Computed values

r2SCAN with half a core hole gives an O atom (neighbours Zn at 1.97 Å (which has 4 O), Zn at 2.01 Å (3 O), Zn at 2.03 Å (4 O), In at 2.17 Å (6 O); 3.1 Å from the defect) at an O vacancy (charge 0; the missing O was bonded to 1 Ga and 2 Zn; nearest metals Ga at 1.5 Å, Zn at 1.6 Å, Zn at 2.0 Å, Zn at 3.5 Å and Zn at 3.6 Å) in non-crystalline In–Ga–Zn oxide with [In]:[Ga]:[Zn] = 1:1:2 (1 eV broadening, energies calibrated against the measured ZnO peak) (remark: such values missed their lab check; a learned potential made the glass) a photon energy at which the O K-edge absorption cross section first reaches 0.25 Mb of 531.68 eV, an absorption-weighted mean photon energy ⟨E⟩ at the O K edge from 528 to 548 eV of 538.67 eV, an energy position of peak 1 of 4 in the O K-edge X-ray absorption near-edge structure of 534.4 eV, an O K-edge XAS peak position (peak 2 of 4) of 538.2 eV, an O K-edge absorption peak energy (3rd of 4 peaks) of 541.9 eV and a X-ray absorption peak energy E_p (O K edge, 4th of 4 peaks) of 546.1 eV.
HSE06 (partly with r2SCAN force constants) + T-matrix and Boltzmann transport predicts that Al on In's site in ZnInGaO4 in R3m (ordered model, neutral, 1e20 defects/cm³, averaged over directions) (remark: the same calculation in r2SCAN missed its lab check; the real, disordered material conducts heat much less well) has a lattice thermal conductivity κ_L at 300 K in the mass-only approximation for defect scattering of 23.7 W m-1 K-1 and a phonon thermal conductivity at 300 K with defect-induced force-constant changes but no mass difference of 24.5 W m-1 K-1.
HSE06 at r2SCAN's lattice gives a vacancy of N next to interstitial H in wurtzite AlN in P63mc (charge 0, Cs symmetry) a mean H–Al distance (defect H to 2 Al neighbours) of 1.639 Å.
HSE06-D3(BJ)//r2SCAN+rVV10 predicts that the reaction SiH4(g) → SiH3* + H* (dissociative adsorption) at the two atoms of one dimer (bare Si and bare Si) on adsorbate-free Si(001)-(2×1) with one Ge atom immediately below the reaction site (2.36 nm² supercell) (remark: r2SCAN+rVV10 missed its lab check on barriers) has a transition-state energy relative to the adsorbed state of 0.26 eV, a transition-state energy relative to the separated reactants of -0.25 eV and a backward reaction barrier of 2.09 eV.
ωB97M(2)//PBE0-D3(BJ) gives the gas-phase reaction SnCl3(OMe) → SnCl2(OMe) + Cl a bond dissociation enthalpy at 298 K of 355.5 kJ mol⁻¹.
r2SCAN+rVV10 predicts that Pca2₁ ZrO₂ ((111)-oriented film under -1% epitaxial (biaxial) strain, coherent switching by the shift-across (SA) path through Pbcm) (remark: this method missed its lab check; real films switch at far lower fields) has a homogeneous-switching coercive field from the path's steepest slope, forward of 13.4 MV/cm and an E_c,int from the path's maximum slope, backward direction of 13.4 MV/cm.
r2SCAN+rVV10//rev-vdW-DF2 predicts that PH₂(ads) on β-Mo₂N(001) (Mo/N-term.) (remark: the same calculation in rev-vdW-DF2 missed its lab check; some starts fell apart, so it may be short-lived) has a formation energy (reference species: PH₃(g), H₂(g)) of -1.86 eV.
PBEsol + transition-state theory with r2SCAN vibrations predicts that Hf₂Si (dihafnium silicide) in I4/mcm, tetragonal (at stoichiometry) (remark: the same calculation in r2SCAN missed its lab check on diffusion in compounds; a lower path may exist) has an activation energy for net-transport (non-tracer) diffusion of whole formula units in the basal plane at 300 °C of 6.12 eV, a log10 of the mass-transport (not tracer) diffusion coefficient of whole formula units in cm²/s at 100 °C in the basal plane of -81.7, a log10 of the mass-transport (not tracer) diffusion coefficient of whole formula units in cm²/s at 300 °C in the basal plane of -52.8 and a log10 of the mass-transport (not tracer) diffusion coefficient of whole formula units in cm²/s at 400 °C in the basal plane of -44.8.
ωB97M-V/SMD//B3LYP-D4 gives the aqueous oxidation of the Si-H bond of SiH-H on an edge of a ten-atom cage cut from silicon and capped with H, as on a (100) face (a cluster model of silicon) by HO2⁻ (multistep oxidation in 1 M etchant with 3 extra explicit solvent waters) (remark: this method missed its lab check; the change with temperature is unreliable; probably too high, as this functional overestimates saddles with a long O-O bond) a Gibbs free energy barrier at 80 °C (largest rise from the reactants or any preceding minimum) of 86.9 kJ mol⁻¹ and a decadic logarithm of the Eyring–Polanyi rate per bond in s⁻¹ at 80 °C with etchant at 1 mol dm⁻³ of 0.0.
r2SCAN+rVV10 predicts that an uncharged 180° domain wall in an SnS-type monolayer of SnSe (started on a row with an upper metal, two walls per 6 cells) (remark: not checked against measurements; the wall may be at a saddle, and functionals differ widely) has a domain wall energy (negative if stripe domains are favored) of 44.90 meV/Å and a peak polar displacement between the walls normalised to that of the uniformly polarised layer of 0.84.
r2SCAN+rVV10 predicts that HfCp2Cl2 adsorbed on amorphous Si3N4 with 4.3 NH2 and 4.3 NH per nm² (molecularly adsorbed at 0.86 per nm²) (remark: one small patch, and a learned potential made the glass; the surface is metastable, as it has a lower form) has a deformation energy of the surface of 0.10 eV, a distortion energy of the adsorbate, E_dist,ads of 0.03 eV, an interaction energy between the distorted adsorbate and distorted surface of -1.04 eV and a ΔE_c,nl on adsorption (nonlocal dispersion term) of -0.52 eV.
r2SCAN predicts that Sm-substituted m-phase HfO₂ (P21/c) with a Sm cation fraction of 18.8% and a compensating O-vacancy fraction of 4.69% (zero pressure, one Hf₂₆Sm₆O₆₁ SQS) has a direction-averaged clamped-strain static permittivity of 17.8, a smallest principal static relative permittivity, strain-clamped of 15.7, an intermediate principal clamped static permittivity ε^S of 18.4 and a largest principal static ε_r at constant strain of 19.3.